Crystal	System	Theory	Remark	Bader charge of Kr [e]	Largest displacement of an atom of the glass [Å]	Strain energy of the glass [eV]
porous OSG (SiCOH) with CH3/Si = 2/3 (Si₂₇C₁₈O₄₅H₅₄ cell)	one Kr atom, most favorable site in one cell, center to nearest glass atom 2.71 Å before insertion, shortest contact after insertion 3.07 Å for Kr–H, no thermal motion	r²SCAN+rVV10	the glass is a bond-switching model	0.01	0.45	0.01